Simulation summary

- ordered CsIn0.5Al0.5BrCl2 (I4/mmm): PBE (remark: doubtful: the cell and its end members may not have kept one structure) excess enthalpy over a mechanical mixture of Fm-3m Cs2InAlBr6 and Fm-3m Cs2InAlCl6 1.701 meV atom⁻¹